Computed values

formula; system; theory; remark; result
reaction Al(acac)(CH3)2* → Al(CH3)2* + acac* on Ru(10-15); acac: acetylacetonate; optB88-vdW//rev-vdW-DF2; this method puts whole depositions too far uphill; ΔE of reaction with adsorbates at infinite separation -0.24 eV
conversion of an adsorbed C5 ring to adsorbed CCCCC on Rh(111); ring-C5: a ring of bare carbon atoms; RPBE//rev-vdW-DF2; not checked against measurements; ΔE of reaction with adsorbates at infinite separation -1.62 eV
amorphous TiO2 with 4.1 OH per nm²; "reaction SiMe3(NMe2) → SiC5H15N(H)* (in which the surface's O-H bond parts, with what it took from the surface in brackets; SiMe3(NMe2) = (dimethylamino)trimethylsilane), 1.46 nm² cell"; HSE06-D3(BJ)//r2SCAN+rVV10; "not checked against measurements; one patch of a glass that a learned potential made"; ΔE_rxn (separated reactants → adsorbed products) -1.77 eV
reaction Mo(C6H6)* + O* → Mo* + cyclo[CH(O)CHCHCHCHCH]* on Mo(111); -; r2SCAN+rVV10//rev-vdW-DF2; this method puts whole depositions too far uphill; ΔE of reaction with adsorbates at infinite separation 1.61 eV
reaction Al(dmap)Cl2* → Al(dmap)Cl* + Cl* on Al/Ni-terminated NiAl(110); dmap: 1-dimethylamino-2-propoxide; RPBE//rev-vdW-DF2; "this method puts whole depositions too far uphill; an adsorbate has partly split"; ΔE of reaction with adsorbates at infinite separation 0.19 eV
amorphous Al2O3 with 7.2 OH/nm²; reaction OH* + imidazole → N2C3H3* + H2O, 1.11 nm² supercell; r2SCAN+rVV10; "not checked against measurements; one patch of a glass that a learned potential made; other bonds change too; the slab has a lower form"; "ΔE_rxn (separated reactants → adsorbed products) -0.12 eV; net reaction energy with reactants and products at infinite separation 0.93 eV; E_des of the gaseous product 1.05 eV"
reaction Si3H8* → SiH3SiH2* + SiH3* on Mo/Si-terminated tetragonal MoSi2(110); -; RPBE//rev-vdW-DF2; "not checked against measurements; an adsorbate has partly split"; ΔE of reaction with adsorbates at infinite separation -0.05 eV
bare (110) face of tungsten; "reaction MoOCl4 → MoOCl3* + Cl* at a full inhibitor layer of butylphosphonic acid (bound by BuPO3H2 → PC4H10O3* + ½ H2; 5.4 per nm²), 1.48 nm² supercell"; r2SCAN+rVV10; "not checked against measurements; includes a rearrangement of the surface; the inhibitors move aside, over an unknown barrier"; ΔE_rxn (separated reactants → adsorbed products) -1.32 eV